r2SCAN meta-GGA run on m-zirconia, Zr-site Sr (Sr_Zr), net spin 0 μB at charge 0 and 1 μB at charge -1, in a metastable form at charge -1 (remark: one charge is never the lowest (negative U); from an extrapolated curve; such values missed their lab check) finished: Franck–Condon shift dFC in charge state 0, from the geometry of charge state -1 = 2.38 eV, Franck–Condon shift dFC in charge state -1, from the geometry of charge state 0 = 3.97 eV
rev-vdW-DF2 run on SiH3SiH2 on Si-terminated Mo3Si(110) with 3.0 preadsorbed CO per nm², 1.35 nm² cell (remark: this method missed its lab check on clean surfaces; an adsorbate has partly split) finished: formation energy referenced to gas-phase SiH4 and H2 = -1.91 eV, adsorption energy relative to that on the clean surface (positive = destabilized) = 0.02 eV